Calculated properties

When a complex of a titanium-on-silicon substitution and a magnesium-on-silicon substitution in beta-silicon nitride (spin-polarized, total moment 0 μB at charge state 0 and 1 μB at charge state -1, not the lowest-energy structure but a metastable one at charge state -1) is calculated with DD-r²SCAN (remark: from an extrapolated curve; such values missed their lab check), the relaxation energy in charge state 0, from the equilibrium geometry of charge state -1 is 1.86 eV.
When one NO molecule in non-crystalline TiSi<sub>2</sub>O<sub>6</sub> is calculated with r²SCAN+rVV10 (remark: not checked against measurements; a learned potential made the glass; the search can miss sites where the gas takes an electron or reacts; in some cells counted from a lower form of the glass, or the top is approximate, as no saddle converged), the median migration energy E<sub>m</sub> of 5 model cells (deepest site to the peak of the lowest-barrier path across the glass) is 1.06 eV and the zero-point-corrected migration barrier (maximum along the most favorable pathway through the glass, referenced to the deepest site, median of 5 simulation cells) is 1.09 eV.
When a C atom (in a molecule with no bond to the surface; bonded to H, C and N; 0.2 Å above the adsorbate-free surface's top heavy atom) of intact adsorbed imidazole on silylated SiO<sub>2</sub> (α-cristobalite, (101) face) with 2.4 –OSi(CH₃)₃ and 2.4 residual OH per nm² (adsorbate coverage of 0.61 per nm²) is calculated with r²SCAN ΔSCF on r²SCAN+rVV10 geometries (remark: not checked against measurements; one of several forms of this termination), the core-level C 1s binding-energy shift (relative to C bonded to H, C and N in gaseous imidazole, 1.37 and 1.37 Å from its heavy neighbours) is -0.44 eV, the initial-state part of the C 1s shift (relative to C bonded to H, C and N in gaseous imidazole, 1.37 and 1.37 Å from its heavy neighbours) is 0.51 eV and the final-state (screening) part of the C 1s shift (relative to C bonded to H, C and N in gaseous imidazole, 1.37 and 1.37 Å from its heavy neighbours) is -0.95 eV.
We ran ωB97M-V/SMD//B3LYP-D4 with no outer waters on the aqueous ligand substitution [RuO(OH)<sub>4</sub>] + C<sub>2</sub>H<sub>5</sub>NO<sub>2</sub> → [RuO<sub>3</sub>(C<sub>2</sub>H<sub>5</sub>NO<sub>2</sub>)(H<sub>2</sub>O)] + H<sub>2</sub>O (ligand, in any protonation state: glycinate) (remark: not checked against measurements, and ωB97M-V/SMD's mean absolute error on binding constants is 9.3 log units) and found that its log10(K<sub>eq</sub>) at T = 25 °C is -0.3 and its standard Gibbs energy of reaction (Δ<sub>r</sub>G°) at 25 °C is 1.4 kJ mol⁻¹.
We ran ωB97X-D3(BJ) on the homogeneous gas reaction in which Mo(CH<sub>2</sub>CHCHCH<sub>2</sub>)<sub>2</sub> oxidatively adds SiH<sub>2</sub>Cl<sub>2</sub> to afford Mo(CH<sub>2</sub>CHCHCH<sub>2</sub>)<sub>2</sub>(SiH<sub>2</sub>Cl)Cl and found that its separation in the product of the silicon and chlorine atoms whose bond was cleaved is 2.56 Å, its Si-Cl Mayer BO (cleaved bond, product) is 0.29, its new Mo–Si bond length in the product is 2.50 Å, its Mayer bond order of the new Mo-Si bond in the product is 0.79, its new Mo–Cl bond length in the product is 2.45 Å and its Mayer bond order of the new Mo-Cl bond in the product is 0.78.
When wurtzite AlN co-doped with Ca (16.7% of cation sites) and Ti (16.7% of cation sites) (biaxially strained (-2%) (0001) film, single Al<sub>32</sub>Ca<sub>8</sub>Ti<sub>8</sub>N<sub>48</sub> SQS, coherent polarization reversal through the layered hexagonal phase) is calculated with r²SCAN+rVV10, the mean anion shift relative to the cation sublattice is 1.242 Å and the effective charge of an anion over its travel is -2.96 e.
When platinum hopping between interstitial positions in hexagonal hafnium diboride [P6/mmm, hexagonal] is calculated with r2SCAN, the net Bader charge of the Pt atom in the transition state is -1.12 e, the m_Pt at the TS is 0 μB, the relaxation volume at the saddle point is 30.1 Å³, the minimum Pt-B distance at the transition state is 1.94 Å and the minimum Pt-Hf distance at the transition state is 2.24 Å.
When the step along [1-12] on the (110) surface of Ir [Fm-3m] (unreconstructed, one layer high) is calculated with RPBE on rescaled PBEsol geometries (remark: not checked against measurements; not converged with the slab's thickness or the k-mesh; not resolved from the numerical error), the prefactor A of the repulsive energy per unit length A/w² between steps a distance w apart is 494 meV Å.